Crystal; Space group; Case; Method; d_min(Fe–F), q = +2 [angstrom]; Fe displacement from the ideal lattice site, charge state +2 [angstrom]; d_min(Fe–F), q = -1 [angstrom]; Fe displacement from the ideal lattice site, charge state -1 [angstrom]
α-AlF3; R-3c; Fe on Al's site; r²SCAN; 1.77; 0.00; 1.99; 0.00